Simulation summary

Calculations on Cu2AlFeS4 (I-4) with WC (remark: doubtful: it includes the strain energy of another functional's geometry) yield a ΔH<sub>mix</sub> relative to CuAlS<sub>2</sub> (I-42d) and CuFeS<sub>2</sub> (I-42d) of 21.30 meV atom⁻¹.